[ωB97M-V//ωB97X-D3(BJ)] reactant complex of the gas-phase protolysis Cu(iPr-amd) + N2H4 → Cu(NH2NH) + HiPr-amd, singlet; HiPr-amd: N,N'-diisopropylacetamidine, iPr-amd: N,N'-diisopropylacetamidinate (remark: not checked against measurements): enthalpy at 298 K relative to the separated reactants = -126.9 kJ/mol
[PBE0-D3(BJ)//ωB97X-D3(BJ)] product complex of the vapor-phase ligand redistribution B(CH3)3 + BH3 → BH(CH3)2 + BH2CH3, singlet (remark: not checked against measurements): enthalpy at 298 K relative to the separated reactants = -141.9 kJ/mol
[ωB97M-V//ωB97X-D3(BJ)] product complex of the gas-phase reaction SiCl3(CH2CH2CH3) + Si(NH2)4 → Si(NH2)3(NHSiCl2(CH2CH2CH3)) + HCl, singlet; second reactant: a molecular model of an amino group; surface modeled: silicon nitride (remark: not checked against measurements): enthalpy at 298 K relative to the separated reactants = -26.0 kJ/mol
[PBE0-D3(BJ)//ωB97X-D3(BJ)] reactant adduct in the vapor-phase ligand-exchange step MoO2Br2 + Al(CH3)2Cl → MoO2BrCl + Al(CH3)2Br, singlet (remark: not checked against measurements): enthalpy at 298 K relative to the separated reactants = -76.5 kJ/mol
[PW6B95-D3(BJ)//ωB97X-D3(BJ)] product complex of the vapor-phase ligand redistribution Si(CH3)4 + BH3 → SiH(CH3)3 + BH2CH3, singlet (remark: not checked against measurements): enthalpy at 298 K relative to the separated reactants = -47.6 kJ/mol
[PBE0-D3(BJ)//ωB97X-D3(BJ)] product complex for the gas-phase protonolysis reaction MoOF4 + HI → MoOF3I + HF, singlet (remark: not checked against measurements): enthalpy at 298 K relative to the separated reactants = -8.3 kJ/mol
[PBE0-D3(BJ)//ωB97X-D3(BJ)] intermediate of the gas-phase protolysis Ru(dmpd)2 + HCl → Ru(dmpd)Cl + Hdmpd, singlet, whose only reacting bonds are the old Ru-C and the new H-C; Hdmpd: 2,4-dimethyl-1,3-pentadiene, dmpd: 2,4-dimethylpentadienyl (remark: not checked against measurements): enthalpy at 298 K relative to the separated reactants = 31.6 kJ/mol
[PW6B95-D3(BJ)//ωB97X-D3(BJ)] encounter complex of NbCl5 and SiF2 preceding the gas-phase insertion that yields Nb(SiClF2)Cl4, singlet (remark: not checked against measurements): enthalpy at 298 K relative to the separated reactants = -38.7 kJ/mol
[PBE0-D3(BJ)//ωB97X-D3(BJ)] the reactant complex of the gas-phase protolysis HfI4 + N2H4 → Hf(NH2NH)I3 + HI, singlet (remark: not checked against measurements): enthalpy at 298 K relative to the separated reactants = -112.1 kJ/mol
[PW6B95-D3(BJ)//ωB97X-D3(BJ)] product complex of the vapor-phase ligand redistribution MoOF4 + SiH(CH3)3 → MoH(O)F3 + SiF(CH3)3, singlet (remark: not checked against measurements): enthalpy at 298 K relative to the separated reactants = -81.6 kJ/mol
[PW6B95-D3(BJ)//ωB97X-D3(BJ)] pre-reactive complex of MoOCl4 and BH3 in their gas-phase addition to form MoH(BH2O)Cl4, singlet (remark: not checked against measurements): enthalpy at 298 K relative to the separated reactants = -45.0 kJ/mol
[PW6B95-D3(BJ)//ωB97X-D3(BJ)] the reactant complex of the gas-phase reaction CH3CH2OH + Si(O)(OSiH3)2 → Si(OH)(OSiH3)2(OCH2CH3), singlet; second reactant: a molecular model of a silanone, which is an Si=O; surface modeled: silica (remark: not checked against measurements): enthalpy at 298 K relative to the separated reactants = -111.4 kJ/mol
[PBE0-D3(BJ)//ωB97X-D3(BJ)] the reactant complex of the gas-phase protolysis Co(tmeda)Cl2 + HCOOH → Co(tmeda)(HCOO)Cl + HCl, quartet; tmeda: tetramethylethylenediamine (remark: not checked against measurements): enthalpy at 298 K relative to the separated reactants = -53.7 kJ/mol
[r²SCAN-D4//ωB97X-D3(BJ)] encounter complex of MoO2Cl2 and SiCl2 preceding the gas-phase insertion that yields MoO2(SiCl3)Cl, singlet (remark: not checked against measurements): enthalpy at 298 K relative to the separated reactants = -53.1 kJ/mol
[ωB97M-V//ωB97X-D3(BJ)] intermediate in the gas-phase formation of MoH(O)2Cl and BH2Cl from MoO2Cl2 and BH3 via ligand exchange, singlet, whose only reacting bonds are the old Mo-Cl and the new Mo-H, off the path (remark: not checked against measurements): enthalpy at 298 K relative to the separated reactants = -78.2 kJ/mol
[r²SCAN-D4//ωB97X-D3(BJ)] reactant adduct in the vapor-phase protolysis step TiF4 + HCOOH → Ti(HCOO)F3 + HF, singlet (remark: not checked against measurements): enthalpy at 298 K relative to the separated reactants = -63.3 kJ/mol